Calculated properties

Within r²SCAN with HSE06 band edges, Zr on La's site in Ca2LaNbO6 [Pc] (in the growth that favours it most) (remark: further charges may be stable) is found to have a charge-state +1 formation energy (E$_F$ at the VB maximum) of -2.58 eV, a charge-state 0 formation energy (E$_F$ at the VB maximum) of 1.57 eV and a charge-state -1 formation energy (E$_F$ at the VB maximum) of 6.68 eV.
P on Se's site in beta-InSe [P63/mmc] was studied in r²SCAN+rVV10 with HSE06 band edges, where its emission linewidth at 300 K for electron capture by the 0 charge state equals 0.28 eV.
The (111) surface of L12 LuAl3 [Pm-3m] (ending in LuAl3 over LuAl3) was studied in r2SCAN, where its directionally averaged tensile surface stress equals 0.8 N/m.
Within r2SCAN, the (101) surface of anatase TiO2 [I41/amd] (ending in O over Ti) is found to have a change in distance of the outermost O atoms from the slab midplane on relaxation of -0.02 Å.